At the HSE06 with spin–orbit coupling level, electrons in TaSbO5 [C2/c] shows a thermopower at 600 K for a doping level of 1e+18 cm⁻³ of -604 μV K⁻¹, a thermopower at 600 K for a doping level of 1e+19 cm⁻³ of -406 μV K⁻¹, a thermopower at 600 K for a doping level of 1e+20 cm⁻³ of -217 μV K⁻¹ and a thermopower at 600 K for a doping level of 1e+21 cm⁻³ of -83 μV K⁻¹.
At the HSE06 with spin–orbit coupling level, holes in Sc2TeSe2 [Immm] shows a thermopower at 600 K for a doping level of 1e+18 cm⁻³ of 439 μV K⁻¹, a thermopower at 600 K for a doping level of 1e+19 cm⁻³ of 250 μV K⁻¹, a thermopower at 600 K for a doping level of 1e+20 cm⁻³ of 120 μV K⁻¹ and a thermopower at 600 K for a doping level of 1e+21 cm⁻³ of 69 μV K⁻¹.
At the r2SCAN with spin–orbit coupling level, conduction electrons in BeCd3Se4 [P-43m] shows a thermopower at 600 K for a doping level of 1e+18 cm⁻³ of -337 μV K⁻¹, a thermopower at 600 K for a doping level of 1e+19 cm⁻³ of -156 μV K⁻¹ and a thermopower at 600 K for a doping level of 1e+20 cm⁻³ of -48 μV K⁻¹.
According to r2SCAN with spin–orbit coupling, positive charge carriers (holes) in natroxalate (C2Na2O4) (remark: The holes are so heavy that they may hop rather than move in bands, which the calculation assumes) has a thermopower at 600 K for a doping level of 1e+18 cm⁻³ of 860 μV K⁻¹, a thermopower at 600 K for a doping level of 1e+19 cm⁻³ of 661 μV K⁻¹, a thermopower at 600 K for a doping level of 1e+20 cm⁻³ of 462 μV K⁻¹ and a thermopower at 600 K for a doping level of 1e+21 cm⁻³ of 262 μV K⁻¹.
According to HSE06 with spin–orbit coupling, positive charge carriers (holes) in CK3O8V [Cm] (remark: The holes are so heavy that they may hop rather than move in bands, which the calculation assumes) has a thermopower at 600 K for a doping level of 1e+18 cm⁻³ of 801 μV K⁻¹, a thermopower at 600 K for a doping level of 1e+19 cm⁻³ of 602 μV K⁻¹, a thermopower at 600 K for a doping level of 1e+20 cm⁻³ of 403 μV K⁻¹ and a thermopower at 600 K for a doping level of 1e+21 cm⁻³ of 199 μV K⁻¹.
At the r2SCAN with spin–orbit coupling level, conduction electrons in Ba4InO8Ta [Cmmm] shows a thermopower at 600 K for a doping level of 1e+18 cm⁻³ of -583 μV K⁻¹, a thermopower at 600 K for a doping level of 1e+19 cm⁻³ of -388 μV K⁻¹, a thermopower at 600 K for a doping level of 1e+20 cm⁻³ of -213 μV K⁻¹ and a thermopower at 600 K for a doping level of 1e+21 cm⁻³ of -85 μV K⁻¹.
At the HSE06 with spin–orbit coupling level, conduction electrons in Ba3O7Ti2 [I4/mmm] shows a thermopower at 600 K for a doping level of 1e+18 cm⁻³ of -604 μV K⁻¹, a thermopower at 600 K for a doping level of 1e+19 cm⁻³ of -406 μV K⁻¹, a thermopower at 600 K for a doping level of 1e+20 cm⁻³ of -213 μV K⁻¹ and a thermopower at 600 K for a doping level of 1e+21 cm⁻³ of -51 μV K⁻¹.
At the HSE06 with spin–orbit coupling level, conduction electrons in Ag2GaInSe4 [I-4] shows a thermopower at 600 K for a doping level of 1e+18 cm⁻³ of -309 μV K⁻¹, a thermopower at 600 K for a doping level of 1e+19 cm⁻³ of -136 μV K⁻¹ and a thermopower at 600 K for a doping level of 1e+20 cm⁻³ of -43 μV K⁻¹.
At the HSE06 with spin–orbit coupling level, positive charge carriers (holes) in anhydrite (CaO4S) shows a thermopower at 600 K for a doping level of 1e+18 cm⁻³ of 812 μV K⁻¹, a thermopower at 600 K for a doping level of 1e+19 cm⁻³ of 614 μV K⁻¹, a thermopower at 600 K for a doping level of 1e+20 cm⁻³ of 416 μV K⁻¹ and a thermopower at 600 K for a doping level of 1e+21 cm⁻³ of 226 μV K⁻¹.
According to HSE06 with spin–orbit coupling, positive charge carriers (holes) in LaO12Y7 [C2/c] has a thermopower at 600 K for a doping level of 1e+18 cm⁻³ of 799 μV K⁻¹, a thermopower at 600 K for a doping level of 1e+19 cm⁻³ of 600 μV K⁻¹, a thermopower at 600 K for a doping level of 1e+20 cm⁻³ of 402 μV K⁻¹ and a thermopower at 600 K for a doping level of 1e+21 cm⁻³ of 203 μV K⁻¹.
At the r2SCAN with spin–orbit coupling level, holes in Sr2NBr [R-3m] (remark: The holes are so heavy that they may hop rather than move in bands, which the calculation assumes) shows a thermopower at 600 K for a doping level of 1e+18 cm⁻³ of 938 μV K⁻¹, a thermopower at 600 K for a doping level of 1e+19 cm⁻³ of 740 μV K⁻¹, a thermopower at 600 K for a doping level of 1e+20 cm⁻³ of 542 μV K⁻¹ and a thermopower at 600 K for a doping level of 1e+21 cm⁻³ of 343 μV K⁻¹.
According to r2SCAN with spin–orbit coupling, holes in ZnGeO3 [Pnma] has a thermopower at 600 K for a doping level of 1e+18 cm⁻³ of 810 μV K⁻¹, a thermopower at 600 K for a doping level of 1e+19 cm⁻³ of 611 μV K⁻¹, a thermopower at 600 K for a doping level of 1e+20 cm⁻³ of 414 μV K⁻¹ and a thermopower at 600 K for a doping level of 1e+21 cm⁻³ of 220 μV K⁻¹.
At the r2SCAN with spin–orbit coupling level, positive charge carriers (holes) in ordered CdTe0.25Se0.75 [Pmm2] (remark: The undoped crystal's own electrons and holes change the coefficient by 10 μV/K or more up to 10¹⁸ per cm³ at 900 K, and the second set's often at heavier doping and lower temperature too. Those values hang on the gap, and on giving electrons and holes the same relaxation time. r2SCAN usually makes a gap too narrow. HSE06 gives these bands a gap of 1.16 eV) shows a thermopower at 600 K for a doping level of 1e+18 cm⁻³ of 573 μV K⁻¹, a thermopower at 600 K for a doping level of 1e+19 cm⁻³ of 377 μV K⁻¹, a thermopower at 600 K for a doping level of 1e+20 cm⁻³ of 195 μV K⁻¹ and a thermopower at 600 K for a doping level of 1e+21 cm⁻³ of 61 μV K⁻¹.
At the r2SCAN with spin–orbit coupling level, conduction electrons in Cu2HgS2SnTe2 [C2] (remark: The undoped crystal's own electrons and holes change the coefficient by 10 μV/K or more up to 10¹⁸ per cm³ at 300 K, up to 10¹⁹ at 600 K and up to 10²⁰ at 900 K, and the second set's often at heavier doping and lower temperature too. Those values hang on the gap, and on giving electrons and holes the same relaxation time. r2SCAN usually makes a gap too narrow. HSE06 gives these bands a gap of 0.51 eV) shows a thermopower at 600 K for a doping level of 1e+18 cm⁻³ of -108 μV K⁻¹, a thermopower at 600 K for a doping level of 1e+19 cm⁻³ of -148 μV K⁻¹ and a thermopower at 600 K for a doping level of 1e+20 cm⁻³ of -103 μV K⁻¹.
At the HSE06 with spin–orbit coupling level, positive charge carriers (holes) in BaSnSr [Pnma] shows a thermopower at 600 K for a doping level of 1e+18 cm⁻³ of 66 μV K⁻¹, a thermopower at 600 K for a doping level of 1e+19 cm⁻³ of 307 μV K⁻¹, a thermopower at 600 K for a doping level of 1e+20 cm⁻³ of 146 μV K⁻¹ and a thermopower at 600 K for a doping level of 1e+21 cm⁻³ of 27 μV K⁻¹.
According to r2SCAN with spin–orbit coupling, positive charge carriers (holes) in NdSe2Tl [R-3m] has a thermopower at 600 K for a doping level of 1e+18 cm⁻³ of 426 μV K⁻¹, a thermopower at 600 K for a doping level of 1e+19 cm⁻³ of 235 μV K⁻¹ and a thermopower at 600 K for a doping level of 1e+20 cm⁻³ of 88 μV K⁻¹.